DFT (r2SCAN) predicts that Ag6InSb (P-6m2) has a 4d orbital population per Ag atom (occupied states) of 9.8, an occupied Ag 4d band centre relative to EF of -5.00 eV, a 5s orbital population per In atom (occupied states) of 1.5, an occupied In 5s band centre relative to EF of -5.81 eV, a 5p orbital population per In atom (occupied states) of 2.6 and an occupied In 5p band centre relative to EF of -3.02 eV.
r2SCAN+rVV10 shifted to the HSE06 gap predicts that Tl3PuS3 (P2_1/m) has a computed energy difference ΔE (absorption onset minus band gap) of 0.44 eV, a direct optical absorption onset E_onset at 10 μm⁻¹ of 2.98 eV, a linear absorption coefficient (direct transitions, 589 nm) of 4.0 per μm and a photovoltaic efficiency limit of a 0.5 μm film from direct optical transitions of 20.1 %.